{"formula": "In6 S1 Se5", "sg": "P1", "case": "neutral vacancy on the In sublattice (V(In)) (site 2 of 6), vs. pure elements, 36 atoms/cell", "xc": "r2SCAN+D3(BJ)", "formation energy [eV]": 2.87}
{"formula": "trigonal Se", "sg": "P3_221", "case": "neutral Cu interstitial (Cu(i)), vs. pure elements, 27 atoms/cell", "xc": "LDA", "remark": "doubtful: it includes the strain energy of another functional's geometry", "formation energy [eV]": 0.85}
{"formula": "Al1 Ga1 In1 N3", "sg": "Cm", "case": "neutral vacancy on the N sublattice (V(N)) (next to 1 Ga and 3 In), vs. pure elements, 36 atoms/cell", "xc": "LDA", "remark": "doubtful: it includes the strain energy of another functional's geometry", "formation energy [eV]": 2.32}
{"formula": "Cd2Zn3SeTe4", "sg": "Cm", "case": "neutral Te vacancy (site 4 of 4), 30-atom cell, from the pure elements", "xc": "PET-OMat-S (machine-learned potential)", "formation energy [eV]": 2.84}
{"formula": "high-temperature tetragonal NbPO5", "case": "neutral vacancy on the P sublattice (V(P)), vs. pure elements, 28 atoms/cell", "xc": "MACE-MPA-0 (machine-learned potential)", "formation energy [eV]": 14.72}
{"formula": "N2 Ti1 Zr1", "sg": "P4/mmm", "case": "neutral O interstitial (O(i)), vs. pure elements, 32 atoms/cell", "xc": "LDA", "remark": "doubtful: it includes the strain energy of another functional's geometry", "formation energy [eV]": -1.35}
{"formula": "Al2 Ti1", "sg": "I4_1/amd", "case": "neutral Ti-on-Al antisite defect (Ti(Al)) (next to 8 Al and 4 Ti), 24-atom cell, Al-rich growth conditions", "xc": "LDA", "remark": "doubtful: it includes the strain energy of another functional's geometry", "formation energy [eV]": 1.90}
{"formula": "Hf1 O4 Zr1", "sg": "P-4m2", "case": "neutral vacancy on the O sublattice (V(O)) (next to 2 Zr), -1% biaxial (001) strain, 24-atom supercell, elemental reference states", "xc": "LDA", "remark": "doubtful: it includes the strain energy of another functional's geometry", "formation energy [eV]": 6.56}
{"formula": "S5 Se1 Ti3", "case": "neutral vacancy on the Ti sublattice (V(Ti)) (next to 6 S) in a sheet, vs. pure elements, 27 atoms/cell", "xc": "RPBE", "remark": "doubtful: it includes the strain energy of another functional's geometry", "formation energy [eV]": 5.54}
{"formula": "Mn3Si", "sg": "Fm-3m", "case": "neutral Mn-on-Si antisite, 32-atom cell, Mn-rich", "xc": "PBE", "remark": "doubtful", "formation energy [eV]": 0.51}
{"formula": "As2 Ga3 Sb1", "sg": "P3m1", "case": "neutral vacancy on the Sb sublattice (V(Sb)), vs. pure elements, 24 atoms/cell", "xc": "PET-OMat-S+D3(BJ) (machine-learned potential)", "formation energy [eV]": 2.27}
{"formula": "NbW2Mo2C5", "sg": "P3m1", "case": "neutral C vacancy (next to 6 Mo), 40-atom cell, from the pure elements", "xc": "PET-MAD-S 1.6 (machine-learned potential)", "formation energy [eV]": 1.81}